First-principles data

monoclinic MnGeO3(001) surface, 10.3 Å film by DFT (PBEsol) (remark: not the ground state; doubtful) → workfunction 4.54 eV
W4B3, thin (010)-oriented layer, about 8 Å thick by DFT (r2SCAN) → workfunction 4.68 eV
orthorhombic TaW5Mo6(001) surface [#71], 13.4 Å film by DFT (PBEsol) → workfunction 4.70 eV
Heusler HfPd2Al(110) surface [#225], 9.0 Å film by DFT (r2SCAN) → workfunction 4.15 eV
orthorhombic PdNi2B(001) surface [#63], 13.3 Å film by DFT (PBEsol) → workfunction 4.31 eV
tetragonal Ta2Pt(001) surface [#139], 12.7 Å film by TM → workfunction 5.11 eV
Ti2Nb3Ru5 [C2/m], (100) surface, 12.9 Å film by DFT (r2SCAN) → workfunction 4.07 eV
tetragonal Sc4AuGa3(110) surface [#123], 4.7 Å film by hybrid DFT (HSE06) → workfunction 3.86 eV